Calculated properties

orthorhombic ReAl<sub>6</sub> (Cmcm, #63), 0.2 at.% Re-rich | RPBE + dilute-defect thermodynamics (remark: the same calculation in r2SCAN missed its lab check on diffusion in compounds; a lower path may exist; may depend on the cell's size) | effective diffusion activation energy parallel to a at 300 °C, divacancy mechanism, including formation and migration terms 6.45 eV